First-principles data

Calculations on Ir5Sc2P2 in P4/mmm, No. 123 with DFT-r2SCAN yield an imaginary part of the interband dielectric function at 0.5 eV of 44, an imaginary part of the interband dielectric function at 0.75 eV of 21, an imaginary part of the interband dielectric function at 1 eV of 22, an imaginary part of the interband dielectric function at 1.25 eV of 22, an imaginary part of the interband dielectric function at 1.5 eV of 26 and an imaginary part of the interband dielectric function at 2 eV of 32.
With DFT-r2SCAN, we obtain for InZr5Sc2 in Amm2, No. 38 an imaginary part of the interband dielectric function at 0.5 eV of 78, an imaginary part of the interband dielectric function at 0.75 eV of 61, an imaginary part of the interband dielectric function at 1 eV of 51, an imaginary part of the interband dielectric function at 1.25 eV of 40, an imaginary part of the interband dielectric function at 1.5 eV of 30 and an imaginary part of the interband dielectric function at 2 eV of 20.
Calculations on Al2Ag5 in P-1, No. 2 with DFT-r2SCAN yield an imaginary part of the interband dielectric function at 0.5 eV of 70, an imaginary part of the interband dielectric function at 0.75 eV of 37, an imaginary part of the interband dielectric function at 1 eV of 21, an imaginary part of the interband dielectric function at 1.25 eV of 13, an imaginary part of the interband dielectric function at 1.5 eV of 11 and an imaginary part of the interband dielectric function at 2 eV of 13.
Calculations on RuReV2 in P4/mmm, No. 123 with DFT-r2SCAN yield an imaginary part of the interband dielectric function at 0.5 eV of 40, an imaginary part of the interband dielectric function at 0.75 eV of 57, an imaginary part of the interband dielectric function at 1 eV of 44, an imaginary part of the interband dielectric function at 1.25 eV of 37, an imaginary part of the interband dielectric function at 1.5 eV of 46 and an imaginary part of the interband dielectric function at 2 eV of 33.
Calculations on NbHf in Imma, No. 74 with DFT-r2SCAN yield an imaginary part of the interband dielectric function at 3 eV of 17 and an imaginary part of the interband dielectric function at 5 eV of 12.
With DFT-r2SCAN, we obtain for IrRu2W in Cmcm, No. 63 an imaginary part of the interband dielectric function at 3 eV of 40 and an imaginary part of the interband dielectric function at 5 eV of 14.
Calculations on Nb2Ta2C3 in C2/m, No. 12 with DFT-r2SCAN yield an imaginary part of the interband dielectric function at 0.5 eV of 34, an imaginary part of the interband dielectric function at 0.75 eV of 33, an imaginary part of the interband dielectric function at 1 eV of 32, an imaginary part of the interband dielectric function at 1.25 eV of 28, an imaginary part of the interband dielectric function at 1.5 eV of 27 and an imaginary part of the interband dielectric function at 2 eV of 21.
With DFT-r2SCAN, we obtain for Sn3RuY in I4mm, No. 107 an imaginary part of the interband dielectric function at 3 eV of 14 and an imaginary part of the interband dielectric function at 5 eV of 10.